DFT results

Formula	Symmetry	Case	Functional	Remark	Result	experiment
ScSbSe2Te	Cm, no. 8	isolated sheet, 1-layer slab	rVV10	-	formation energy -0.8 eV per atom	-
YPdSn	P31m	-	rev-vdW-DF2	-	density of states within about 0.4 eV of the Fermi level 0.424 states/eV per atom	-
FeCo3Ni2	C2/m	-	MEAM (force field)	-	lowest optical phonon at the zone centre (negative if imaginary) 120.7 cm⁻¹	-
KNa2P	Pmmn	(100) surface, 9.8 Å film	HSE12	doubtful: it includes the strain energy of another functional's geometry	surface energy 0.4 J/m²	-
scandium zirconium titanium silicide ScZr4TiSi4	P4/m, no. 83	gallium-on-silicon substitution, sublattice concentration 1/16	PBEsol	-	substitution energy 0.8 eV	-
χ-Co3W	-	-	optB88-vdW	-	density of states within about 0.4 eV of the Fermi level 0.832 states/eV per atom; spin polarisation near the Fermi level -4.32 %; largest spin moment on one atom 0.305 μB	-
mercury selenide HgSe	Pnma, no. 62	-	r²SCAN+D3(BJ)	-	formation energy -0.2 eV per atom	HgSe (sphalerite, F-43m): formation enthalpy -58.6 kJ/mol
rubidium oxide RbO2	-	(100) slab, ~10 Å thick, outermost Rb replaced by K	PBEsol	-	work function 4.0 eV	-